At the r²SCAN level, Co₃Al₂NiPt₄ (Amm2, No. 38) (remark: doubtful: the cell and its end members may not have kept one structure) shows an energy of mixing from Pt4NiAl5 and Pt4NiCo5 in the Cmmm structure of -44.28 meV/atom.